compound, symmetry, system, method, remark, result
Br4Cl2CsLiTe, C2, -, G0W0+BSE, -, ground-state direct-exciton binding energy 1.284 eV; energy of the first bright exciton 3.655 eV; refractive index n at 589 nm with electron-hole interaction 1.993
AlRhRu, Cmcm, constrained to the RuCoAl lattice, PBEsol, without LO-TO splitting, highest optical phonon frequency at Γ 410 cm-1